hydroxylated monoclinic HfO$_2$($\bar{1}$11) (2.3 terminal OH and 2.3 bridging OH per nm²) with adsorbed Si$_2$H$_6$, not dissociated, surface concentration 0.76E14 cm-2 by rev-vdW-DF2//r2SCAN+rVV10 (remark: not checked against measurements) => ΔE$_{ads}$ (negative means binding) -0.47 eV
Rh [Fm$\bar{3}$m], freestanding 0.38 nm (100) film, thickness of 2 atomic planes by RPBE on rescaled r2SCAN geometries (remark: not checked against measurements) => energy per atom relative to the bulk crystal at 0 K 0.988 eV/atom, excess energy normalized by the nominal surface area at 0 K 2.13 J/m2
a free-standing (001) film of 8 cation layers cut from tetragonal (P42/nmc) ZrO2, indexed on a 3.6 × 3.6 × 5.2 Å cell, with 2 × (O replaced by 2 F) on each face per 26 Å² cell by PBEsol on r2SCAN+rVV10 geometries (remark: not checked against measurements; the film left that phase as it relaxed, and what it became depends on the search) => excess energy normalised to surface area, averaged over both sides, taking the crystal and free HF and H$_2$O at 0 K as zero -1.167 J/m2, E$_{rel}$ w.r.t. bulk monoclinic P21/c, HF(g) and H$_2$O(g) at 0 K -156.7 meV per cation, formation energy of the F-substituted slab from the clean slab and HF with loss of H$_2$O, per O replaced by 2 F (negative if favourable) -2.034 eV, unsigned vacuum potential jump ΔV$_{vac}$ between opposite faces 0.01 eV
CHCHCHCHCHCC on Mo(110) by RPBE//rev-vdW-DF2 (remark: the same calculation in rev-vdW-DF2 missed its lab check) => formation energy with CH$_4$(g) and H$_2$(g) as reference states 7.46 eV